Q: What does HSE06 at r2SCAN's lattice give for B on Al's site next to Mg on Al's site in wurtzite AlN (P63mc) (charge -1, C1 symmetry, atom: the defect's B, with 4 N as neighbours)?
A: The single-atom (Einstein) wavenumber (stiffest axis, with all other atoms held) is 718 cm-1.

Q: What does r2SCAN meta-GGA give for Mg on Ga's site next to N on O's site in beta-Ga2O3 (C2/m) (charge +3, at a 6-fold site of Ga and a 3-fold site of O, C1 symmetry, atom: the defect's N, with 2 O and 1 Ga as neighbours)?
A: The single-atom (Einstein) wavenumber (stiffest axis, with all other atoms held) is 887 cm-1, the single-atom (Einstein) wavenumber (middle axis, with all other atoms held) is 791 cm-1 and the single-atom (Einstein) wavenumber (softest axis, with all other atoms held) is 376 cm-1.

Q: What does r2SCAN meta-GGA give for the P_Si-C_Si associate in 4H-SiC (4H polytype, charge -1, C1 symmetry, atom: the defect's C, with 3 C as neighbours) (remark: further local modes may be missing)?
A: The single-atom (Einstein) wavenumber (stiffest axis, with all other atoms held) is 757 cm-1, the single-atom (Einstein) wavenumber (middle axis, with all other atoms held) is 741 cm-1 and the single-atom (Einstein) wavenumber (softest axis, with all other atoms held) is 475 cm-1.

Q: What does r2SCAN meta-GGA give for the Ti_Hf-N_O associate in orthorhombic HfO₂ (No. 29) (charge +3, at a 3-fold site of O, C1 symmetry, atom: the defect's N, with 2 O, 1 Ti and 1 Hf as neighbours) (remark: the structure may be metastable in r2SCAN)?
A: The single-atom (Einstein) wavenumber (stiffest axis, with all other atoms held) is 778 cm-1, the single-atom (Einstein) wavenumber (middle axis, with all other atoms held) is 597 cm-1 and the single-atom (Einstein) wavenumber (softest axis, with all other atoms held) is 573 cm-1.

Q: What does r2SCAN meta-GGA give for the Fᵢ-In_Ge associate in Ge (at the measured lattice, charge 0, C1 but nearly Cs symmetry, atom: the defect's F, with 1 Ge and 1 In as neighbours) (remark: the cell may be too small)?
A: The single-atom (Einstein) wavenumber (stiffest axis, with all other atoms held) is 521 cm-1, the single-atom (Einstein) wavenumber (middle axis, with all other atoms held) is 227 cm-1 and the single-atom (Einstein) wavenumber (softest axis, with all other atoms held) is 107 cm-1.

Q: What does r2SCAN meta-GGA give for the Hᵢ-Hf_Al associate in rhombohedral LaAlO₃ (charge 0, C1 symmetry, atom: the defect's H, with 1 Hf, 3 O and 2 La as neighbours)?
A: The single-atom (Einstein) wavenumber (stiffest axis, with all other atoms held) is 1623 cm-1, the single-atom (Einstein) wavenumber (middle axis, with all other atoms held) is 1439 cm-1 and the single-atom (Einstein) wavenumber (softest axis, with all other atoms held) is 1193 cm-1.

Q: What does r2SCAN meta-GGA give for C on P's site next to Si on In's site in zinc-blende InP (F-43m) (charge 0, C3v symmetry, atom: the defect's Si, with 1 C and 3 P as neighbours) (remark: further local modes may be missing)?
A: The single-atom (Einstein) wavenumber (stiffest axis, with all other atoms held) is 393 cm-1, the single-atom (Einstein) wavenumber (middle axis, with all other atoms held) is 318 cm-1 and the single-atom (Einstein) wavenumber (softest axis, with all other atoms held) is 318 cm-1.

Task: estimate the r2SCAN meta-GGA result for the V_O-Al_La associate in hexagonal La₂O₃ (charge -1, at a 4-fold site of O, C1 but nearly Cs symmetry, atom: the defect's Al, with 3 O as neighbours).
Answer: single-atom (Einstein) wavenumber (stiffest axis, with all other atoms held) 412 cm-1, single-atom (Einstein) wavenumber (middle axis, with all other atoms held) 370 cm-1 and single-atom (Einstein) wavenumber (softest axis, with all other atoms held) 345 cm-1

Q: What does HSE06 at r2SCAN's lattice give for Oᵢ in monoclinic ZrO₂ (No. 14) (charge -2, C1 symmetry, atom: the defect's O, with 3 Zr and 4 O as neighbours)?
A: The single-atom (Einstein) wavenumber (stiffest axis, with all other atoms held, 72-site cell, one k-point) is 562 cm-1.

Q: What does RPBE at r2SCAN's lattice give for the Zn_Ga-S_As associate in CuAu-type InGaAs₂ (In and Ga in alternate (001) planes (the real alloy is mostly random), charge 0, Cs symmetry, atom: the defect's S, with 1 Ga, 1 Zn and 2 In as neighbours)?
A: The single-atom (Einstein) wavenumber (stiffest axis, with all other atoms held, 64-site cell, one k-point) is 246 cm-1.

Task: estimate the RPBE at r2SCAN's lattice result for S_O in HfZrO₄ (No. 7) (polar orthorhombic phase, Hf and Zr in alternate (001) planes, charge +2, at a 3-fold site of O, C1 symmetry, atom: the defect's S, with 1 O, 2 Hf and 2 Zr as neighbours).
Answer: single-atom (Einstein) wavenumber (stiffest axis, with all other atoms held) 505 cm-1

Q: What does r2SCAN meta-GGA give for the V_Ga-Be_Ga associate in GaAs (charge -1, Cs symmetry, atom: the defect's Be, with 4 As as neighbours) (remark: the ground state's spin is unsure; a nearby empty level may soften the modes too much)?
A: The single-atom (Einstein) wavenumber (stiffest axis, with all other atoms held) is 457 cm-1, the single-atom (Einstein) wavenumber (middle axis, with all other atoms held) is 451 cm-1 and the single-atom (Einstein) wavenumber (softest axis, with all other atoms held) is 416 cm-1.

Task: estimate the r2SCAN meta-GGA result for the V_Se-Cl_Se associate in 2H-WSe₂ (2H polytype, at the measured lattice, charge -1, Cs symmetry, atom: the defect's Cl, with 3 W as neighbours).
Answer: single-atom (Einstein) wavenumber (stiffest axis, with all other atoms held) 282 cm-1, single-atom (Einstein) wavenumber (middle axis, with all other atoms held) 275 cm-1 and single-atom (Einstein) wavenumber (softest axis, with all other atoms held) 272 cm-1

Q: What does r2SCAN meta-GGA give for the P_Te-P_Te associate in CdTe (charge +2, C1 symmetry, atom: the other of the defect's two P, with 1 P, 2 Cd and 1 Te as neighbours)?
A: The single-atom (Einstein) wavenumber (stiffest axis, with all other atoms held) is 337 cm-1, the single-atom (Einstein) wavenumber (middle axis, with all other atoms held) is 278 cm-1 and the single-atom (Einstein) wavenumber (softest axis, with all other atoms held) is 232 cm-1.

Q: What does r2SCAN meta-GGA give for the Hᵢ-Mg_Ga associate in GaP (charge 0, Cs symmetry, atom: the defect's Mg, with 1 H and 3 P as neighbours) (remark: the cell may be too small)?
A: The single-atom (Einstein) wavenumber (stiffest axis, with all other atoms held) is 366 cm-1, the single-atom (Einstein) wavenumber (middle axis, with all other atoms held) is 347 cm-1 and the single-atom (Einstein) wavenumber (softest axis, with all other atoms held) is 189 cm-1.

Task: estimate the r2SCAN meta-GGA result for the Ga_Mg-B_Mg associate in MgO (charge +2, Cs symmetry, atom: the defect's B, with 3 O and 3 Mg as neighbours).
Answer: single-atom (Einstein) wavenumber (stiffest axis, with all other atoms held) 1010 cm-1, single-atom (Einstein) wavenumber (middle axis, with all other atoms held) 1004 cm-1 and single-atom (Einstein) wavenumber (softest axis, with all other atoms held) 653 cm-1